| formula | case | theory | remark | result |
|---|---|---|---|---|
| hydrogenated amorphous silicon carbonitride (a-SiCN:H, 39 at.% H, Si$_{36}$N$_{22}$C$_{28}$H$_{54}$ cell) | reaction Si-CH3 + H2S → Si-SH + CH4 of one molecule with one Si-CH3 bond, at one 1.86 Å bond picked as typical, with the attacked Si bonded to 2 N and 2 C, and the leaving C to 3 H and 1 Si at angles of 110°, 111° and 112° to the bond, with the molecule beside it, before it reacts | r2SCAN+rVV10 | the glass is a bond-switching model | q$_{Bader}$(attacked Si) 2.97 e; QTAIM charge of the leaving C atom -0.80 e; QTAIM charge of the molecule's S atom -0.02 e; Bader charge on the transferred H atom 0.05 e |
| porous organosilicate glass (SiCOH) with a CH3:Si ratio of 2:3 (Si$_{27}$C$_{18}$O$_{45}$H$_{54}$ model) | reaction Si-O + HCl → Si-Cl + H-O of one molecule with one Si-O bond, at one 1.62 Å bond picked as typical, with the attacked Si bonded to 3 O and 1 C, and the leaving O to 2 Si at an angle of 141° to the bond, in the product | r2SCAN+rVV10 | the glass is a bond-switching model | q$_{Bader}$(attacked Si) 3.06 e; QTAIM charge of the leaving O atom -1.49 e; QTAIM charge of the molecule's Cl atom -0.76 e; Bader charge on the transferred H atom 0.67 e |